Calculated properties

PBEsol+D3(BJ) predicts that Mg3HgS2SeTe (Cm) has a ΔE_mix vs. Cm Hg₄S₂SeTe and Cm Mg₄S₂SeTe of 24.73 meV per atom.